Crystal; Symmetry; Case; Functional; Remark; Highest-frequency Γ mode without LO–TO splitting [1/cm]
BaCF; C2/m; +1.2% (001) biaxial strain; DFT-PBEsol; without LO-TO splitting; 1864
La3Zn2Ga; P4/mmm; +1.5% (100) biaxial strain; DFT-HSE06; without LO-TO splitting; 117
InGaSSe; Cm; -; MACE-MPA-0+D3(BJ) (machine-learned potential); without LO-TO splitting; 270
RaSrBr4; R-3m; +2% biaxial strain in the (0001) plane; DFT-r2SCAN; without LO-TO splitting; 123
Bi2Te2O7; C2/m; +2% uniaxial deformation along [100]; DFT-r2SCAN; without LO-TO splitting; 713
ZrMo2O8; C2/m; -; rVV10; without LO-TO splitting; 955
ScPdCdZn; F-43m; -; DFT-HSE06; without LO-TO splitting; 227
In5NP2As2; R3m; pressure: 2 GPa; DFT-r2SCAN; without LO-TO splitting; 520
BaMg4Ga2Al; P4/mmm; -; DFT-r2SCAN; without LO-TO splitting; 292
Ni4TeS3; Pm; +1.5% uniaxial deformation along [100]; r2SCAN+rVV10; without LO-TO splitting; 361
Ca3Ag2; Immm; -; PET-OMAD-S (machine-learned potential); without LO-TO splitting; 189
Li4SrSb2; R-3m; -; DFT-r2SCAN; without LO-TO splitting; 386